Simulation summary

Compound & Symmetry & Theory & Remark & Highest-frequency Γ mode without LO–TO splitting [cm-1] \\
\hline
AsO$_{4}$P & Cmcm & r²SCAN+D3(BJ)-ATM & without LO-TO splitting & 1139 \\